Na2TlPO4 (space group I-42m) | MN12-SX | calculated E_g 4.64 eV
Ca2PtGe3 (space group P6/mmm), Ba substituting for Ca (next to 8 Ge and 4 Pt), 1 in 8 | DFT-PBEsol | energy of substitution 0.40 eV
strontium peroxide (space group Immm), (100) facet, slab thickness = 10.5 Å | optB88-vdW (remark: doubtful: it includes the strain energy of another functional's geometry) | γ_surf 1.01 J/m^2
Ca4Ag3Ge (space group R-3m), Si_Ge, 1 out of 4 | DFT (LDA) | electronic DOS in a window of about ±0.4 eV centered on the Fermi energy 0.428 states/eV per atom
TaV5Rh2 (space group P-4m2), Rh_V^0 (site 1 of 2), 32-atom host supercell, chemical potentials taken from the elemental phases | r²SCAN+SOC | formation energy E_f -0.17 eV
Sc4RuPd3 (space group P4/mmm), (110) facet, slab thickness = 9.1 Å | HISS (remark: doubtful) | electronic DOS in a window of about ±0.2 eV centered on the Fermi energy 0.416 states/eV per atom
Mn2PtNi5 (space group Pbam), Va_Pt^0, 32-atom simulation cell | WC | electronic DOS in a window of about ±0.4 eV centered on the Fermi energy 1.188 states/eV per atom | spin polarisation of the electronic states near the Fermi level 8.94 % | total spin magnetic moment of the cell 37.46 Bohr magnetons | maximum spin magnetic moment on a single atom 3.265 Bohr magnetons
Zr3Zn3N (space group Fd-3m), Cd_Zr, 1 out of 12 | DFT (r2SCAN) | energy of substitution 2.20 eV